1. AgMg2GaTe4 (space group I-42m), Te 3d core level, reference: NiTe2, in space group 164: r2SCAN core-level binding energy referenced to the VBM 572.07 eV, core-level ΔE_b -0.55 eV, initial-state BE shift -1.66 eV, core-level shift due to final-state effects 1.11 eV
2. scandium(III) selenide (space group Fddd), Se 3d5/2 core level: HSE06 core-level binding energy referenced to the VBM 52.36 eV
3. monoclinic hafnium oxide (space group P2_1/c), O 1s core level: HSE06 core-level binding energy referenced to the VBM 526.70 eV
4. AgHg2AlSe4 (space group I-42m), Al 2p core level, reference: aluminium, in space group 225: r2SCAN core-level binding energy referenced to the VBM 73.20 eV, core-level ΔE_b 0.50 eV, initial-state BE shift -0.24 eV, core-level shift due to final-state effects 0.74 eV
5. brownmillerite barium indate, In 3d5/2 core level: HSE06 core-level binding energy referenced to the VBM 440.12 eV
6. Hf7ZrO16 (space group I-4m2), Hf 4f core level, reference: hafnium, in space group 194: r2SCAN core-level binding energy referenced to the VBM 14.16 eV, core-level ΔE_b -0.04 eV, initial-state BE shift -1.93 eV, core-level shift due to final-state effects 1.89 eV
7. Ag3SbBr2F6 (space group C2/m), Sb 3d5/2 core level: HSE06 core-level binding energy referenced to the VBM 527.68 eV
8. Ba3W2O9 (space group R-3c), W 4f core level, reference: tungsten, in space group 229: r2SCAN core-level binding energy referenced to the VBM 32.87 eV, core-level ΔE_b 1.47 eV, initial-state BE shift -0.23 eV, core-level shift due to final-state effects 1.70 eV
9. barium tetragermanate (space group P321), Ge 3d5/2 core level: HSE06 core-level binding energy referenced to the VBM 28.25 eV
10. InAlN2 (space group Pmc2_1), Al 2p core level, reference: aluminium, in space group 225: r2SCAN core-level binding energy referenced to the VBM 71.63 eV, core-level ΔE_b -1.07 eV, initial-state BE shift -2.70 eV, core-level shift due to final-state effects 1.63 eV
11. layered perovskite strontium pyroniobate (space group Cmc2_1), Sr 3d core level, reference: strontium, in space group 225: r2SCAN core-level binding energy referenced to the VBM 131.10 eV, core-level ΔE_b -3.10 eV, initial-state BE shift -4.83 eV, core-level shift due to final-state effects 1.73 eV
12. Mg2In2Se5 (space group P-3m1), In 3d core level, reference: indium, in space group 139: r2SCAN core-level binding energy referenced to the VBM 444.47 eV, core-level ΔE_b 0.57 eV, initial-state BE shift -0.32 eV, core-level shift due to final-state effects 0.89 eV